First-principles data

When interstitial H next to interstitial H in rhombohedral LaAlO3 [R-3c] (charge 0) is calculated with r²SCAN (remark: such values missed their lab check, which had only other elements), the initial-state La 3d core-level binding-energy shift relative to the perfect crystal, averaged over 2 atoms 2.1 Å from the defect center is -0.14 eV and the initial-state Al 2p core-level binding-energy shift relative to the perfect crystal, averaged over 4 atoms 2.7 Å from the defect center is 0.10 eV.